Simulation summary

The (110) surface plane of MoSi2-type Ti2Zn (I4/mmm) (6.4 Å film) was studied in PBE, where its surface energy equals 1.88 J/m².
Within PBE, the (100) surface plane of AgLiS (Cmcm) (9.0 Å film) is found to have a surface energy of 0.38 J/m².
The (100) surface plane of ScTaO4 (I-4m2) (5.9 Å film) was studied in PBEsol, where its surface energy equals 1.04 J/m².
Within SCAN, the (010) surface of Ga3PAs2 (Imm2) (11.8 Å film) (remark: doubtful: it includes the strain energy of another functional's geometry) is found to have a surface energy of 0.72 J/m².
Within PBEsol, the (11-20) surface of Ti (P6/mmm) (4.5 Å film) is found to have a surface energy of 2.13 J/m². In the lab, Ti (P63/mmc) shows a mean surface energy of 1.7 J/m².
The (110) surface plane of Sc2YN3 (I4/mmm) (4.6 Å film) was studied in PBE (remark: doubtful: it includes the strain energy of another functional's geometry), where its surface energy equals 1.02 J/m².
The (10-10) surface plane of hcp Tc (P6_3/mmc) (11.8 Å film) was studied in PET-OMat-S (machine-learned potential), where its surface energy equals 2.57 J/m².
The (100) surface plane of ThGaSi (I-4m2) (6.2 Å film) was studied in PBEsol, where its surface energy equals 1.38 J/m².
The (110) surface plane of Pb3S2Se (I4/mmm) (11.9 Å film) was studied in LDA (remark: doubtful: it includes the strain energy of another functional's geometry), where its surface energy equals 0.30 J/m².
Within PET-MAD-S 1.6 (machine-learned potential), the (001) surface plane of TaW6 (C2/m) (7.0 Å film) is found to have a surface energy of 3.93 J/m².
Within LDA, the (110) surface plane of Fe2CoNi (P4/mmm) (6.2 Å film) (remark: doubtful: it includes the strain energy of another functional's geometry) is found to have a surface energy of 2.73 J/m².
Within PBEsol, the (11-20) surface plane of PdTeSe (P3m1) (9.7 Å film) is found to have a surface energy of 0.77 J/m².
The (11-20) surface plane of Zr2NC (R-3m) (4.9 Å film) was studied in PBEsol, where its surface energy equals 3.35 J/m².
Within PBEsol, the (11-20) surface of CoAg (P-6m2) (6.7 Å film) is found to have a surface energy of 1.28 J/m².
The (11-20) surface plane of AlBN2 (P3m1) (10.0 Å film) was studied in PBEsol+D3(BJ) (remark: doubtful: it includes the strain energy of another functional's geometry), where its surface energy equals 1.46 J/m².
Within WC, the (11-20) surface plane of Sc3InN4 (R-3m) (6.4 Å film) (remark: doubtful: it includes the strain energy of another functional's geometry) is found to have a surface energy of 2.46 J/m².